1. V5RuGe2 in P-4m2, -0.8% uniaxial strain along [100]: HSE06 average DOS within approximately ±0.2 eV of the Fermi level 0.381 states/eV per atom, total energy per atom referenced to zero strain 0.902 meV per atom, tension-positive uniaxial stress -2.807 GPa
2. Pt2V2Se5Te3 in P3m1: r2SCAN+rVV10 average DOS within approximately ±0.4 eV of the Fermi level 0.473 states/eV per atom, spin polarisation in the vicinity of the Fermi level 66.46 %, maximum local spin moment 1.696 μB
3. monoclinic wolframite scandium niobate: PBEsol formation energy per atom -3.2 eV per atom
4. MnNi4 in I4/m: MEAM (force field) incompressibility 184 GPa
5. Fe6Co2Pt3Ni in Amm2, +1.5% biaxial strain in the (100) plane: PBEsol cell volume per atom 12 Å³ per atom
6. Cu3Ca3As2Sb in P-62m: PBEsol cell volume per atom 19 Å³ per atom
7. BeCd3S4 in I-42m, -1% uniaxial strain along [110]: HSE06 cell volume per atom 22 Å³ per atom
8. RbMnSe2 in C2/c: PBEsol formation energy per atom -0.7 eV per atom
9. CuKCs4O2Te in P4/mmm, cell parameters taken from Cs4KCuO2Se: SevenNet-l3i5 (machine-learned potential) Voigt–Reuss–Hill shear modulus 7.08 GPa, Young's modulus (Voigt–Reuss–Hill average) 18.99 GPa, elastic stiffness c11 34.59 GPa, elastic stiffness c12 9.26 GPa, elastic stiffness c13 12.15 GPa, elastic stiffness c33 44.68 GPa
10. Ir2RuGe in Fm-3m: LDA average DOS within approximately ±0.2 eV of the Fermi level 1.801 states/eV per atom, average electron speed at the Fermi level 2.187 10⁵ m/s, spin polarisation in the vicinity of the Fermi level -31.10 %, maximum local spin moment 0.719 μB
11. CCl3F3Si in C2/m: r2SCAN+D4 effective mass of electrons 2.10 m_0
12. CrIrAl2O8 in Cmmm: PBEsol cell volume per atom 9 Å³ per atom
13. Mn2SiSe4 in I-42m: r2SCAN (remark: doubtful: it relaxed to a cell whose proportions differ from the given one's by over 8%) effective mass of electrons 1.06 m_0
14. In4Cu9 in P-43m, 2.5 GPa: PET-OMAD-S (machine-learned potential) cell volume per atom 14 Å³ per atom
15. MoZn2O4 in C2/c, -1.2% [010] uniaxial strain: r2SCAN hole effective mass mh* harmonically averaged over directions 0.368 m_0, total energy per atom referenced to zero strain 0.501 meV per atom, tension-positive uniaxial stress -0.894 GPa
16. Y3Au2Al7 in R-3m: PET-MAD-S 1.6 (machine-learned potential) lowest zone-centre optic mode frequency (negative when imaginary) 78.60 cm⁻¹
17. BaPbHf2O6 in Pmm2: LDA (remark: doubtful: it includes the strain energy of another functional's geometry) formation energy per atom -3.3 eV per atom
18. HfOSe in P4/nmm, -2.25% biaxial strain in the (110) plane: DD-r2SCANH calculated minimum vertical band gap 1.555 eV
19. HfSSe in C2/m, at 3 GPa: rev-vdW-DF2 cell volume per atom 22 Å³ per atom
20. AlPdCr4S8 in F-43m, ferromagnetic alignment: PBEsol calculated bandgap energy 0.0 eV
21. GaZnNi4N2 in P-6m2: PET-OMat-S (machine-learned potential) (remark: without LO-TO splitting) highest optical phonon frequency at Γ 444 cm⁻¹
22. IrFeMoGe in R3m: PBEsol unit-cell parameter a 4.244 angstrom, lattice constant c 10.40 angstrom, theoretical density 12.79 g/cm³, average distance from each atom to its closest neighbor 2.589 angstrom
23. Al2W5C3 in R-3m: OFR2 average DOS within approximately ±0.2 eV of the Fermi level 0.633 states/eV per atom
24. gallium oxybromide (GaOBr) in Pmmn: r2SCAN+rVV10+SOC calculated minimum vertical band gap 3.312 eV
25. SrSiV2O8 in P-3m1: r2SCAN (remark: doubtful: the cell's symmetry or starting geometry may have kept it from a lower structure) effective mass of electrons 3.66 m_0
26. GeH2ClI in Pna21, 4 GPa: HSE06+D3 unit-cell parameter a 8.174 angstrom, lattice parameter b 4.009 angstrom, lattice constant c 23.14 angstrom, theoretical density 4.152 g/cm³, average distance from each atom to its closest neighbor 1.839 angstrom, shortest I–neighbor distance in the first coordination shell 2.514 angstrom
27. Na2CsCl3 in P-3m1: HSE06 calculated bandgap energy 5.9 eV
28. B20 AlPt, -2.4% [001] uniaxial strain: PET-MAD-S 1.6 (machine-learned potential) total energy per atom referenced to zero strain 5.369 meV per atom, tension-positive uniaxial stress -4.932 GPa
29. SnCuHf in P-62m: PET-OMat-S (machine-learned potential) incompressibility 110 GPa
30. Rh in Fm-3m: r2SCAN incompressibility 283 GPa [measured: bulk modulus 267 GPa (fcc, 300 K)]
31. AgLaSrSe3 in C2/m, -1.5% (010) biaxial strain: HSE06 calculated minimum vertical band gap 1.790 eV, total energy per atom referenced to zero strain 3.517 meV per atom, ⟨σ∥⟩ (tension positive) -1.304 GPa
32. LaSiBi2 in P4/mmm: HSE06 formation energy per atom -0.3 eV per atom